Computed values

- Zn at the [11̄0]-tilt Σ11 (113) symmetric grain boundary in fcc Al, on Al sites, solute coverage 2.52 atoms/nm²: r2SCAN minimum Zn-Al distance 2.64 Å, dilation normal to the GB plane relative to the clean GB -0.01 Å
- the reaction Ru(hfac)2(CO)2(g) + 11 HCHO(g) → Ru(s) + 3 C2H4(g) + 17 CO(g) + 12 HF(g), hfac: hexafluoroacetylacetonate: ωB97M(2) with measured sublimation enthalpies (remark: the same calculation in ωB97M-V missed its lab check) change in enthalpy on reaction, ΔH, at 298 K -1.84 eV
- baddeleyite (zirconia), substitutional Hf impurity at the Zr site complexed with a substitutional Ti impurity at the Zr site, charge -1, spin 1/2, about C1 symmetry, nucleus: O with 2 Zr at 2.01 to 2.12 Å and 1 Ti at 2.05 Å, 2.05 Å from the atom with the most spin: PBEsol on HSE06 geometries ¹⁷O isotropic hyperfine coupling constant 5.46 MHz, anisotropic part b of the ¹⁷O hyperfine interaction (A∥ = a_iso + 2b) -1.46 MHz, ¹⁷O quadrupolar coupling constant C_Q 0.66 MHz, atomic spin population (Voronoi partitioning) 0.016 electrons
- hexagonal lanthanum oxide, substitutional F impurity at the O site complexed with an O vacancy defect, charge -3, spin 1, on the O site with 6 La at a mean 2.73 Å and the O site with 4 La at a mean 2.39 Å, about C1 symmetry, nucleus: La with 6 O at 2.41 to 3.16 Å, 3.75 Å from the atom with the most spin: PBEsol on HSE06 geometries (remark: hardly checked against measurements for such a metal; the ground state is unsure; the orbital term is left out, and may be large; the isotropic part lacks core polarization) ¹³⁹La isotropic hyperfine coupling constant 39.6 MHz, lanthanum-139 axial hyperfine parameter b (with A∥ = a + 2b) 6.00 MHz
- interstitial carbon near the interface of nitridated SiO₂ on 4H-polytype SiC(112̄0), 0.1 Å from interface 2 inside amorphous SiO₂, coordinated by 1 H + 1 N + 1 Si in the +2 charge state and by 1 O + 2 Si in the -2 state: HISS (remark: one site in one model; includes a wider rearrangement of the stack; its rebonding leaves an atom further out short of a bond; the defect moves or rebonds away from this site; not converged with the cell's size; the same calculation in HSE06 missed its lab check) U_eff = E(q+1) + E(q−1) − 2E(q) at q = -1 -0.65 eV
- reaction Co(acac)3(g) + 2 SiH4(g) → CoSi2(s) + 9/2 C2H2(g) + 6 CO(g) + 10 H2(g), acac: acetylacetonate: rev-vdW-DF2 (remark: this method missed its lab check, putting depositions too far uphill) electronic energy change of the reaction, ΔE 19.02 eV, reaction Gibbs energy at 200 °C with all gaseous species at partial pressures of 1 bar 4.79 eV, reaction Gibbs energy at 300 °C with all gaseous species at partial pressures of 1 bar 2.29 eV, reaction Gibbs energy at 400 °C with all gaseous species at partial pressures of 1 bar -0.22 eV
- baddeleyite-type hafnium oxide, substitutional S impurity at the O site complexed with an O vacancy defect, on O bonded to 3 Hf at 2.08 Å on average and O bonded to 3 Hf at 2.08 Å on average, magnetization 1 μB per cell at charge +3 and 0 μB per cell at charge +2, not the lowest-energy form at charge +3: r2SCAN (remark: it has rearranged away from the named sites; one charge is never the lowest (negative U)) ΔQ in the one-dimensional configuration coordinate diagram (+3/+2) 3.05 amu^½ Å, maximum atomic displacement between charge states +3 and +2 0.18 Å
- amorphous indium gallium zinc oxide with an atomic ratio of In:Ga:Zn = 1:2:1, Zn atom (bonded to 4 O; 3.89 Å from the defect) at interstitial H (charge -1; as H on metal; nearest metals Zn at 1.7 Å, Ga at 1.9 Å, Zn at 2.4 Å, Ga at 2.5 Å and In at 3.4 Å): r2SCAN (remark: not checked against measurements; a learned potential made the glass; usually not the lowest form at this charge; without the cell's charged background, about 0.2 eV higher per unit of positive charge; with the core hole its sign may differ) initial-state Zn 1s core-level binding energy shift relative to the Zn average in the defect-free film -0.07 eV, Zn 1s binding energy shift in the initial-state approximation, relative to the same atom without the defect -0.29 eV
- β-silicon nitride, substitutional Ge impurity at the Si site complexed with a substitutional Mg impurity at the Si site, charge -1, spin 1/2, about Cs symmetry, nucleus: Si with 4 N at 1.65 to 1.77 Å, 3.48 Å from the atom with the most spin, mean of 2 alike: HSE06 (remark: the isotropic part lacks core polarization) eigenvalue of A(²⁹Si) closest to zero 2.36 MHz, ²⁹Si A-tensor principal component of second-largest magnitude 3.63 MHz, largest-magnitude principal value of the ²⁹Si hyperfine tensor 3.73 MHz
- an extra Ca atom in amorphous Zr2Al2O7, charge +2, mean over cells' lowest sites: r2SCAN (remark: this method missed its lab check; a learned potential made the glass) d_NN of Ca 2.20 Å
- hafnium carbide (space group Fm3̄m), Zn solute, chemical potentials bounded by the elemental phases or spontaneous vacancy formation, competing compounds not considered: r2SCAN (remark: this method missed its lab check) Q (V_Hf mechanism, equilibrium, Hf-rich, from the most stable site) 14.39 eV, activation energy for C-vacancy-mediated diffusion at equilibrium under Hf-rich conditions, referenced to the most stable site 3.67 eV, activation energy for Hf-vacancy-mediated diffusion at equilibrium under C-rich conditions, referenced to the most stable site 10.06 eV, Q (V_C mechanism, equilibrium, C-rich, from the most stable site) 5.11 eV
- amorphous indium gallium zinc oxide with an atomic ratio of In:Ga:Zn = 10:1:1, H atom (of a hydroxyl; nearest O at 0.966 and 2.52 Å; its O has In at 2.14 Å (which has 5 O), In at 2.17 Å (6 O)) at interstitial H (charge +1; as a hydroxyl; nearest metals In at 2.8 Å, Zn at 2.8 Å, In at 2.9 Å, Ga at 3.4 Å and In at 3.7 Å): r2SCAN (remark: such values missed their lab check, which had only other elements; a learned potential made the glass; includes a lasting rearrangement of the glass) ²H C_Q 0.300 MHz, electric field gradient asymmetry parameter 0.07
- ZnO, layered hexagonal, buckling suppressed by constraint, Ga dopant on 8.33% and compensating V_cation on 4.17% of cation sites, cell and ions relaxed to zero stress, single Zn₄₂Ga₄O₄₈ SQS cell: HSE06 on r2SCAN+rVV10 geometries (remark: not checked against measurements) ΔE vs. wurtzite (B4) 105.3 meV per formula unit
- V_O–2H complex near the interface of a-HfO₂ on a-InGaZnO₄, z = 6.3 Å into amorphous InGaZnO₄, with z = 0 at interface 1: HISS (remark: one site in one model; a nearby site is lower; a lower state of another sort isn't counted; a lower structure may be missing; the passivant doesn't stay bonded at the defect; includes a wider rearrangement of the stack; its depth differs with its charge; not checked against measurements) energy required to remove 2 H as free atoms, with the charge staying at +2 6.01 eV
- Mg substituted on the Co sublattice at the Si-terminated CoSi₂(111) ‖ Ru(0001) coincidence interface, 0.86 nm² of interface per solute atom, supercell with 7:13 surface cells, rotation angle 5.2°, in-plane strains in Ru of 2% and 2%: r2SCAN (remark: not checked against measurements; an idealized interface, with no sites tried inside the Ru; the conductor would break within itself first) free-surface segregation energy from its most stable form, off the lattice sites beside an empty Co site, in bulk CoSi2 (negative if bound) (solute on the Ru fracture surface) -2.75 eV
- Rh atom dissolved interstitially in amorphous GeSe, defect charge 0, ensemble average over cells: r2SCAN (remark: a learned potential made the glass; charge or spin leaves the guest in some cells) QTAIM charge of Rh at the transition state of migration -0.22 e, saddle-point net spin moment for migration 1 μ_B, minimum Rh–neighbour separation at the saddle point of the migration path 2.41 Å, strain energy of the glass at the transition state of migration 1.83 eV
- bare Mo(110) surface, ordered monolayer of the phosphonic acid C11H26NO3P (R-PO(OH)2 → RPO3H* + ½ H2, R = 11-aminoundecyl), Γ = 4.77 molecules nm⁻², 1/cell: r2SCAN+rVV10 on rev-vdW-DF2 geometries (remark: this kind of calculation missed its lab check; such changes were mostly too negative) work function shift ΔΦ on coating -3.67 eV
- V_O containing one H in amorphous Al_1Sn_2Zn_4O_x, mean of the values at the individual sites: HSE06 (relaxed in HSE06) (remark: a learned potential made the glass; not checked against measurements) lowest E_b, metal-bound H → OH, single hop, charge +1 1.26 eV, E_a,min of a single metal-to-metal H hop, q = +1 1.61 eV
- one Se atom on free-standing monolayer 1H-MoS₂ with a double S vacancy spanning both faces at minimum separation: transition-state theory on RPBE-D3(0) on r2SCAN+rVV10 geometries (remark: not checked against measurements; bonds of the sheet break open; only between two bound sites, not for getting free; assumes that the spin changes freely; rough, by a factor of ten or more; no tunnelling) log10 of the jump frequency in s⁻¹ from the landing site over the through-membrane barrier at 25 °C -50.3, log10 of the jump frequency in s⁻¹ from the landing site over the through-membrane barrier at 400 °C -15.3
- ZrSSe over SnS₂ (Se, Zr and S planes from the bottom up) at the AbC AcB/AbC BaC midpoint stacking, stacking sequence read from the bottom up, capital letters denote anions, lattice-matched by strain: optB86b-vdW (remark: not checked against measurements) out-of-plane potential difference (top minus bottom, in vacuum) 26.0 mV
- gaseous Mg(thd), name: (2,2,6,6-tetramethyl-3,5-heptanedionato)magnesium: binary-encounter-Bethe (BEB) theory on G0W0 levels//ωB97X-D3(BJ) (remark: not checked against measurements) total ionization cross section at an incident electron energy of 8 eV 0.622 Å², total ionization cross section at an incident electron energy of 10 eV 1.53 Å², total ionization cross section at an incident electron energy of 12 eV 2.68 Å², total ionization cross section at an incident electron energy of 15 eV 6.14 Å², total ionization cross section at an incident electron energy of 20 eV 13.9 Å², total ionization cross section at an incident electron energy of 30 eV 25.1 Å²
- gaseous FeF2(CO), name: carbonyldifluoroiron: binary-encounter-Bethe (BEB) theory on G0W0 levels//ωB97X-D3(BJ) (remark: not checked against measurements) total ionization cross section at an incident electron energy of 70 eV 8.26 Å², total ionization cross section at an incident electron energy of 100 eV 8.80 Å², total ionization cross section at an incident electron energy of 200 eV 8.13 Å², total ionization cross section at an incident electron energy of 500 eV 5.48 Å², total ionization cross section at an incident electron energy of 1000 eV 3.53 Å²
- GaAlSb₂ (space group P4̄m2), substitutional Ti impurity at the Ga site, chemically ordered alloy: r2SCAN+rVV10 (remark: the spin is unsure) no. of unpaired electrons for defect charge +1 0.0, no. of unpaired electrons for defect charge 0 1, no. of unpaired electrons for defect charge -1 2, Ti site-projected magnetic moment inside the PAW augmentation sphere, defect charge 0 0.92 μ_B, Ti site-projected magnetic moment inside the PAW augmentation sphere, defect charge -1 1.48 μ_B
- IrAl (space group Pm3̄m), vacancy-mediated migration of La, occupying the Al lattice site, associated with a missing Al atom: r2SCAN (remark: not checked against measurements; the ideal crystal is unstable in this method; an upper bound; activation energies built on it missed their lab check) E_m (3D) 2.24 eV, maximum saddle-point energy of the dopant-moving jumps, with the lowest dopant–vacancy pair as zero 0.33 eV
- C (space group Fd-3m), Hf on C's site, in its lowest form at each charge: DD-r2SCAN lowest principal value of the defect elastic dipole, q = +1, Fermi energy at the valence-band maximum (expansion positive) 26.5 eV, second-largest principal value of the elastic dipole tensor P_ij at q = +1 with the Fermi level at the valence band edge (positive sign for expansion) 48.0 eV, most positive principal value of the elastic dipole tensor for charge state +1, Fermi level pinned at the VBM (positive for an expansive defect) 63.7 eV
- MFM capacitor at V = 0 (film: Pca21 ZrO₂ (001), both electrodes: TiN (111) with Ti termination), 8 cation planes thick, rock-salt TiN strained to fit the film, abrupt single-domain model, polarization counted from cubic fluorite, with 1/2 O added and 1/2 H added for each outermost cation at its top interface, polarized toward the top interface, at the interface that the polarization points toward: r2SCAN+rVV10 (remark: not checked against measurements; the film reconstructed here) maximum protrusion of film oxygen beyond the film's outermost cations 1.56 Å
- amorphous Ga-Zn oxide (Ga:Zn = 2:1), O atom (bonded to 2 Ga and 1 Zn at 1.84 to 2.05 Å), defect-free, quenched sample 3: HSE06 on r2SCAN geometries (remark: such values missed their lab check; a learned potential made the glass) ¹⁷O NMR quadrupolar coupling parameter C_Q 6.56 MHz
- free-standing (111) slab of polar orthorhombic (Pca21) Hf₀.₅Zr₀.₅O₂ with 10 cation layers, adsorbed OH⁻/H⁺ pairs at 1 per 45 Å² (anion on the positive face, cation on the negative), alternately stacked Hf and Zr planes, polar direction parallel to c: r2SCAN on r2SCAN+rVV10 geometries (remark: not checked against measurements; sensitive to the arrangement of H) difference in vacuum energy level, positively poled face minus negatively poled face 0.94 eV
- β-Ga2O3 (space group C2/m), Li on Ga's site next to Si on Ga's site, in its lowest form at each charge: HSE06 (remark: not checked against measurements) relaxation volume in charge state +1 with the Fermi level at the valence band maximum -2.2 Å^3, charge-state +1 relaxation volume, Fermi level pinned to the conduction band edge 5.2 Å^3
- N₂H₄(ads) → NH₂NH(ads) + H(ads) on acetylacetonate-covered Rh(211) (1.7 ligands/nm²), 1.78 nm² cell, acac: acetylacetonate: rev-vdW-DF2 (remark: this method missed its lab check on clean surfaces' barriers; any barrier to entering the layer is left out) saddle-point energy with respect to the gaseous reactant -0.97 eV
- α-quartz silica, substitutional C impurity at the O site complexed with interstitial Cu, most stable configuration of each charge state: HSE06 (remark: not checked against measurements) lowest principal value of the defect elastic dipole, q = -1, Fermi energy at the valence-band maximum (expansion positive) 0.8 eV, second-largest principal value of the elastic dipole tensor P_ij at q = -1 with the Fermi level at the valence band edge (positive sign for expansion) 5.6 eV, most positive principal value of the elastic dipole tensor for charge state -1, Fermi level pinned at the VBM (positive for an expansive defect) 9.0 eV
- ionization equilibrium [La(SO₄)(H₂O)₈]⁺ ⇌ H⁺ + [La(SO₄)(OH)(H₂O)₆] + H₂O in aqueous media, ligand, in any protonation state: sulfate: ωB97M-V/C-PCM//B3LYP-D4 with no outer waters and a literature proton hydration energy (remark: the same calculation in ωB97M-V/SMD missed its lab check) −log K_a at 25 °C 10.7